non-crystalline HfO2 with 6.7 surface OH groups per square nanometer, (cyclopentadienyl)tris(dimethylamido)zirconium adsorbed on a full inhibitor layer of aniline (bound by aniline + OH* → C6H6N* + H2O; 4.2 per nm²), surface cell area 1.19 nm²; ωB97M-V//r2SCAN+rVV10 (remark: not checked against measurements; one patch of a glass that a learned potential made); molecular adsorption energy (negative if bound) -0.86 eV